First-principles data

Li₂TaSbO₆ (P4/m) was studied in DFT-PBE, where its electron effective mass equals 0.35 mₑ.

ordered In₀.₂₅Ga₀.₆₂₅Al₀.₁₂₅N (P3m1) ((0001) biaxial strain, ε = +1.6%) was studied in DFT-PBE, where its electron effective mass equals 0.12 mₑ.

Within DFT-r2SCAN, ordered KTa₀.₅Nb₀.₅O₃ (R3m) ((0001) biaxial strain, ε = +0.75%) is found to have an electron effective mass of 0.71 mₑ.

Within optB88-vdW, titanium orthosilicate (P2) is found to have an electron effective mass of 2.48 mₑ.

Within DFT-PBEsol, LaAgTi₂O₆ (P4/mmm) ((001)-plane biaxial strain: +3.6%, cell clamped out of plane) (remark: doubtful) is found to have an electron effective mass of 0.66 mₑ.

Within DFT (LDA), Ba₃In₂O₆ (I4/mmm) ((100) biaxial strain, ε = -1.6%) is found to have an electron effective mass of 0.30 mₑ.

GeHf₅N₈ (Pm) was studied in DFT-PBEsol (remark: doubtful), where its electron effective mass equals 0.44 mₑ.

Within WC, Ag₂ZnSiSe₄ (P1) is found to have an electron effective mass of 0.08 mₑ.

Within GLLB-SC, a two-dimensional (2D) nanosheet of ordered InSbS₁.₅TeSe₀.₅ (with the lattice vectors of Bi₂Sb₂S₃Te₂Se) is found to have an electron effective mass of 0.20 mₑ.

thallium pyrovanadate (P-3m1) was studied in DFT-r2SCAN (remark: doubtful), where its electron effective mass equals 1.39 mₑ.

Sn3Ge5Se7Te (Pm) was studied in rev-vdW-DF2, where its electron effective mass equals 0.23 mₑ.

Within DFT-PBEsol, K₂BaGeO₄ (I-4) is found to have an electron effective mass of 0.44 mₑ.

Within mBJ, ordered Ba₁.₅Sr₀.₅ZrO₄ (Amm2) (remark: doubtful) is found to have an electron effective mass of 0.64 mₑ.

Within DFT-PBE, YIn₂AlO₆ (R3) (+1.6% strain along [0001], no Poisson relaxation) is found to have an electron effective mass of 0.29 mₑ.

Within DFT-PBE, a two-dimensional (2D) nanosheet of MgSn₂O₃ (uniaxial strain of +4% parallel to the shortest primitive vector, no Poisson relaxation) is found to have an electron effective mass of 0.89 mₑ.

MgCu₂O₄ (I4₁/a) (pressure: 6 GPa) was studied in WC, where its electron effective mass equals 1.87 mₑ.